orthorhombic La3SnO6 [Cmc21], free carriers (electrons) | HSE06 + SOC | Seebeck coefficient at 300 K (doping 1e+18 per cm³) 0 μV/K | Seebeck coefficient at 300 K (doping 1e+19 per cm³) -3 μV/K | Seebeck coefficient at 300 K (doping 1e+20 per cm³) -23 μV/K | Seebeck coefficient at 300 K (doping 1e+21 per cm³) 3 μV/K